Relaxed structures from a DFT study of these cases, among others:
- the reaction Cr(CH3)2* + F* + CH4(g) → Cr(CH3)3* + HF(g) at a top Cr atom (originally bonded to 5 F) on CrF3(01-12) at its fivefold site
- the reaction Cr(CH3)3* → Cr vacancy + Cr(CH3)3(g) at a top Cr atom (originally bonded to 5 F) on CrF3(01-12) at its fivefold site
- the reaction Cr* + 3 F* → Cr vacancy + CrF3(g) at a top Cr atom (originally bonded to 5 F) on CrF3(01-12) at its fivefold site
- the reaction Cr* + 3 F* + 3 CH4(g) → Cr vacancy + Cr(CH3)3(g) + 3 HF(g) at a top Cr atom (originally bonded to 5 F) on CrF3(01-12) at its fivefold site
- the vacancy left by removing a top Cr atom (originally bonded to 5 F) and 3 F on CrF3(01-12) at its fivefold site
- the etch reaction CrF3(s) + 3 CH4(g) → Cr(CH3)3(g) + 3 HF(g) of bulk CrF3 (R-3c)
- the reaction Cr(CH3)2* + F* + Al(CH3)3(g) → Cr(CH3)3* + AlF(CH3)2(g) at a top Cr atom (originally bonded to 5 F) on CrF3(01-12) at its fivefold site
- the reaction Cr* + 3 F* + 3 Al(CH3)3(g) → Cr vacancy + Cr(CH3)3(g) + 3 AlF(CH3)2(g) at a top Cr atom (originally bonded to 5 F) on CrF3(01-12) at its fivefold site

They can include metastable forms and reference structures, such as a clean host or a free molecule. Learned potentials proposed many of the starting structures, and made any amorphous part.

A slab (C3Cr30F87H9), relaxed in r2SCAN+rVV10 with the first 35 atoms held:
129
Lattice="11.023 0 0 0.7029 11.5167 0 0 0 30" pbc="T T F"
F 10.505 0.51 6
F 6.237 2.813 6
F 1.968 5.116 6
F 8.722 7.419 6
F 4.454 9.723 6
F 7.786 0.97 7.193
F 1.768 1.295 7.165
F 3.517 3.273 7.193
F 8.522 3.598 7.165
F 10.272 5.576 7.193
F 4.253 5.902 7.165
F 6.003 7.88 7.193
F 11.008 8.205 7.165
F 1.734 10.183 7.193
F 6.739 10.508 7.166
Cr 0.154 0.328 7.63
Cr 6.909 2.632 7.63
Cr 2.64 4.935 7.63
Cr 9.395 7.238 7.63
Cr 5.126 9.542 7.63
Cr 3.521 1.508 7.804
Cr 10.276 3.811 7.804
Cr 6.007 6.115 7.804
Cr 1.739 8.418 7.804
Cr 8.493 10.721 7.804
F 5.362 1.619 8.185
F 10.344 1.972 8.191
F 1.093 3.922 8.186
F 6.075 4.276 8.191
F 7.848 6.226 8.186
F 1.807 6.579 8.191
F 3.579 8.529 8.186
F 8.561 8.882 8.191
F 10.333 10.832 8.186
F 4.292 11.186 8.191
F 0.854 0.188 9.483
F 3.012 1.981 9.511
F 7.617 2.482 9.479
F 3.298 4.778 9.493
F 5.514 6.588 9.513
F 10.098 7.069 9.475
F 1.268 8.874 9.523
F 5.853 9.363 9.459
F 7.972 11.204 9.497
F 9.838 4.256 9.553
F 4.623 0.188 10.735
F 5.26 2.795 10.725
F 9.591 9.404 10.725
F 9.55 0.519 10.754
F 0.341 2.482 10.837
F 7.107 4.798 10.77
F 2.848 7.087 10.779
F 7.778 7.407 10.783
F 3.512 9.699 10.799
F 0.993 5.047 10.895
Cr 0.364 0.629 11.24
Cr 7.086 2.947 11.218
Cr 9.628 7.553 11.233
Cr 5.365 9.853 11.185
Cr 3.742 1.801 11.266
Cr 2.847 5.244 11.346
Cr 6.237 6.408 11.282
Cr 1.985 8.667 11.302
Cr 8.732 11.015 11.251
Cr 10.487 4.079 11.389
F 2.204 0.803 11.716
F 7.114 1.108 11.733
F 11.454 7.697 11.744
F 7.185 10.009 11.724
F 1.043 10.291 11.682
F 8.902 3.083 11.769
F 2.899 3.372 11.837
F 4.72 5.417 11.782
F 9.627 5.726 11.797
F 5.362 8.039 11.759
F 6.443 3.419 12.99
F 2.418 5.658 13.045
F 9.188 8.1 13.011
F 4.883 10.394 12.986
F 9.448 10.883 12.972
F 10.943 1.131 13.085
F 4.425 1.611 13.067
F 6.881 6.274 13.054
F 2.683 8.409 13.08
F 10.975 3.744 13.238
F 2.4 10.862 13.684
F 8.643 4.488 14.04
F 8.326 1.838 14.186
F 6.537 8.648 14.223
F 7.1 11.331 14.154
F 11.495 9.135 14.304
F 11.047 6.63 14.363
F 2.166 1.737 14.555
Cr 5.653 10.259 14.637
Cr 0.683 0.554 14.733
Cr 7.233 3.406 14.708
Cr 2.325 9.305 14.714
Cr 3.995 2.13 14.809
Cr 9.931 3.342 14.837
Cr 9.959 8.076 14.773
Cr 8.913 11.432 14.764
Cr 6.637 6.846 14.878
F 3.614 3.817 15.146
F 4.174 9.285 15.22
F 8.849 9.581 15.238
F 10.745 11.313 15.198
F 6.41 5.004 15.325
F 8.456 6.93 15.264
F 4.162 0.273 15.389
F 5.798 2.364 15.371
H 0.861 4.554 15.462
F 10.957 1.985 15.7
F 2.286 7.809 15.842
F 2.03 10.74 16.035
C 10.974 4.53 16.08
H 10.305 5.401 16.118
F 8.476 3.295 16.163
Cr 0.964 6.514 16.185
F 7.664 0.384 16.393
F 5.982 7.394 16.429
C 10.616 8.019 16.892
H 10.907 9.073 16.885
H 11.092 4.018 17.026
H 9.568 7.906 17.179
H 2.676 5.3 17.496
H 11.164 7.592 17.752
C 1.912 5.991 17.883
H 2.422 6.842 18.339
H 1.309 5.47 18.628

A slab (C3Cr30F87H9), relaxed in r2SCAN+rVV10 with the first 35 atoms held:
129
Lattice="11.023 0 0 0.7029 11.5167 0 0 0 30" pbc="T T F"
F 10.505 0.51 6
F 6.237 2.813 6
F 1.968 5.116 6
F 8.722 7.419 6
F 4.454 9.723 6
F 7.786 0.97 7.193
F 1.768 1.295 7.165
F 3.517 3.273 7.193
F 8.522 3.598 7.165
F 10.272 5.576 7.193
F 4.253 5.902 7.165
F 6.003 7.88 7.193
F 11.008 8.205 7.165
F 1.734 10.183 7.193
F 6.739 10.508 7.166
Cr 0.154 0.328 7.63
Cr 6.909 2.632 7.63
Cr 2.64 4.935 7.63
Cr 9.395 7.238 7.63
Cr 5.126 9.542 7.63
Cr 3.521 1.508 7.804
Cr 10.276 3.811 7.804
Cr 6.007 6.115 7.804
Cr 1.739 8.418 7.804
Cr 8.493 10.721 7.804
F 5.362 1.619 8.185
F 10.344 1.972 8.191
F 1.093 3.922 8.186
F 6.075 4.276 8.191
F 7.848 6.226 8.186
F 1.807 6.579 8.191
F 3.579 8.529 8.186
F 8.561 8.882 8.191
F 10.333 10.832 8.186
F 4.292 11.186 8.191
F 0.871 0.173 9.471
F 3.042 1.962 9.535
F 7.619 2.462 9.478
F 9.791 4.268 9.526
F 3.319 4.782 9.483
F 5.512 6.586 9.513
F 10.113 7.072 9.47
F 1.213 8.9 9.501
F 5.849 9.388 9.468
F 8.004 11.183 9.521
F 2.835 7.128 10.726
F 3.497 9.715 10.721
F 4.609 0.202 10.8
F 9.546 0.473 10.764
F 0.358 2.496 10.773
F 5.28 2.784 10.79
F 7.102 4.777 10.765
F 0.997 5.103 10.79
F 7.773 7.383 10.755
F 9.586 9.393 10.764
Cr 0.367 0.645 11.227
Cr 7.127 2.926 11.219
Cr 9.615 7.541 11.214
Cr 5.334 9.856 11.207
Cr 3.734 1.818 11.329
Cr 10.518 4.099 11.318
Cr 2.839 5.289 11.3
Cr 6.235 6.391 11.278
Cr 1.966 8.714 11.253
Cr 8.725 10.996 11.309
F 5.358 8.019 11.748
F 2.19 0.817 11.803
F 7.136 1.103 11.774
F 8.945 3.093 11.756
F 2.879 3.425 11.817
F 4.705 5.424 11.782
F 9.619 5.718 11.773
F 11.435 7.73 11.752
F 7.156 10.01 11.759
F 1.097 10.331 11.765
F 10.858 1.115 12.98
F 6.55 3.396 13.027
F 2.4 5.818 12.981
F 9.038 8.023 12.99
F 2.691 8.624 12.999
F 4.787 10.339 12.986
F 4.397 1.675 13.13
F 11.173 3.95 13.094
F 6.889 6.169 13.054
F 9.375 10.818 13.072
F 8.773 4.245 14.211
F 6.412 8.469 14.248
F 8.199 1.65 14.335
F 11.329 8.88 14.254
F 10.672 6.29 14.38
F 7.032 11.078 14.366
F 2.127 1.914 14.605
F 2.149 10.787 14.608
Cr 7.272 3.228 14.707
Cr 9.771 7.911 14.719
Cr 5.48 10.062 14.714
Cr 0.474 0.94 14.804
Cr 2.128 8.93 14.787
Cr 10.559 4.442 14.883
Cr 6.528 6.686 14.874
Cr 8.861 11.319 14.913
Cr 4.002 2.003 14.965
F 3.957 3.844 14.982
H 2.101 5.375 14.976
F 3.978 9.009 15.279
F 3.991 0.116 15.402
F 5.864 2.181 15.401
F 10.651 2.574 15.369
F 6.51 4.835 15.388
F 8.296 6.886 15.376
F 8.935 9.456 15.405
F 10.71 11.457 15.4
H 1.347 3.83 15.574
C 1.641 4.862 15.818
F 5.769 7.196 16.393
F 1.641 8.229 16.354
F 9.865 4.815 16.501
H 0.991 5.42 16.488
F 7.643 0.282 16.554
F 3.522 2.267 16.835
Cr 2.977 4.019 17.051
H 5.17 5.27 17.39
C 4.231 5.206 17.931
H 3.707 6.171 17.903
H 0.866 3.129 18.156
C 1.734 3.674 18.541
H 1.396 4.614 18.984
H 4.35 4.863 18.961
H 2.25 3.068 19.29

A slab (C3Cr30F87H9), relaxed in r2SCAN+rVV10 with the first 35 atoms held:
129
Lattice="11.023 0 0 0.7029 11.5167 0 0 0 30" pbc="T T F"
F 10.505 0.51 6
F 6.237 2.813 6
F 1.968 5.116 6
F 8.722 7.419 6
F 4.454 9.723 6
F 7.786 0.97 7.193
F 1.768 1.295 7.165
F 3.517 3.273 7.193
F 8.522 3.598 7.165
F 10.272 5.576 7.193
F 4.253 5.902 7.165
F 6.003 7.88 7.193
F 11.008 8.205 7.165
F 1.734 10.183 7.193
F 6.739 10.508 7.166
Cr 0.154 0.328 7.63
Cr 6.909 2.632 7.63
Cr 2.64 4.935 7.63
Cr 9.395 7.238 7.63
Cr 5.126 9.542 7.63
Cr 3.521 1.508 7.804
Cr 10.276 3.811 7.804
Cr 6.007 6.115 7.804
Cr 1.739 8.418 7.804
Cr 8.493 10.721 7.804
F 5.362 1.619 8.185
F 10.344 1.972 8.191
F 1.093 3.922 8.186
F 6.075 4.276 8.191
F 7.848 6.226 8.186
F 1.807 6.579 8.191
F 3.579 8.529 8.186
F 8.561 8.882 8.191
F 10.333 10.832 8.186
F 4.292 11.186 8.191
F 0.853 0.188 9.483
F 3.011 1.982 9.511
F 7.616 2.482 9.48
F 3.297 4.777 9.493
F 5.513 6.588 9.512
F 10.098 7.07 9.475
F 1.268 8.874 9.524
F 5.854 9.362 9.459
F 7.971 11.204 9.496
F 9.837 4.256 9.553
F 4.622 0.188 10.733
F 5.26 2.795 10.726
F 9.591 9.405 10.725
F 9.55 0.518 10.753
F 0.341 2.483 10.837
F 7.106 4.799 10.77
F 2.846 7.087 10.778
F 7.78 7.407 10.782
F 3.513 9.701 10.797
F 0.994 5.046 10.893
Cr 0.364 0.631 11.24
Cr 7.087 2.948 11.218
Cr 9.629 7.554 11.234
Cr 5.366 9.853 11.185
Cr 3.743 1.801 11.265
Cr 2.848 5.245 11.346
Cr 6.238 6.41 11.282
Cr 1.986 8.668 11.302
Cr 8.731 11.016 11.251
Cr 10.488 4.08 11.389
F 2.204 0.803 11.713
F 7.114 1.109 11.732
F 11.456 7.698 11.742
F 7.186 10.006 11.724
F 1.04 10.291 11.678
F 8.903 3.084 11.768
F 2.899 3.372 11.834
F 4.721 5.418 11.78
F 9.626 5.727 11.795
F 5.359 8.038 11.759
F 6.443 3.421 12.99
F 2.417 5.659 13.044
F 9.187 8.1 13.011
F 4.881 10.394 12.985
F 9.449 10.882 12.971
F 10.943 1.133 13.085
F 4.424 1.612 13.066
F 6.882 6.273 13.053
F 2.683 8.409 13.081
F 10.975 3.743 13.238
F 2.399 10.863 13.683
F 8.642 4.488 14.039
F 8.325 1.84 14.185
F 6.534 8.649 14.221
F 7.098 11.331 14.151
F 11.494 9.136 14.301
F 11.046 6.632 14.365
F 2.164 1.737 14.554
Cr 5.651 10.26 14.636
Cr 0.681 0.553 14.734
Cr 7.232 3.407 14.709
Cr 2.323 9.307 14.715
Cr 3.993 2.13 14.808
Cr 9.93 3.344 14.838
Cr 9.958 8.078 14.773
Cr 8.91 11.433 14.761
Cr 6.637 6.847 14.877
F 3.611 3.816 15.148
F 4.172 9.285 15.22
F 8.844 9.583 15.235
F 10.742 11.313 15.197
F 6.409 5.005 15.324
F 8.455 6.933 15.264
F 4.161 0.273 15.389
F 5.797 2.365 15.37
H 0.861 4.557 15.463
F 10.958 1.986 15.699
F 2.284 7.809 15.84
F 2.03 10.741 16.037
C 10.974 4.532 16.081
H 10.305 5.402 16.121
F 8.476 3.298 16.163
Cr 0.961 6.517 16.188
F 7.662 0.383 16.392
F 5.98 7.396 16.427
C 10.61 8.019 16.893
H 10.842 9.088 16.856
H 11.092 4.018 17.027
H 9.579 7.856 17.215
H 2.66 5.293 17.51
H 11.216 7.652 17.74
C 1.903 5.995 17.89
H 2.421 6.843 18.342
H 1.292 5.486 18.637
